Substitutional Bi on the Sn site in GaHSnSr (P3m1, #156) (1 out of 9) was studied in PBE+D3 (remark: doubtful), where its net spin magnetisation per cell equals 0.144 μ_B and its maximum local spin moment equals 0.016 μ_B.
Within PBEsol, the (100) surface of MgAg3 (I4/mmm) (4.1 Å film) is found to have an average nearest-neighbor distance ⟨dNN⟩ of 2.818 angstrom, a separation of the film's two opposite outermost atomic planes of 2.168 angstrom and a shortest nearest-neighbor distance of 2.800 angstrom.
An isolated sheet of S₂Se₂SnTi (Pm, #6) (3-layer-thick film) was studied in LDA (remark: doubtful), where its work function Φ equals 6.2 eV.
Within PBEsol, a (100)-oriented surface of CoCu₄ (C2/m, #12) (11.0 Å thin film) is found to have a DOS within ~0.2 eV of EF of 0.820 states/eV per atom, a spin polarization around the Fermi energy of -56.38 % and a maximum local spin moment of 1.532 μ_B.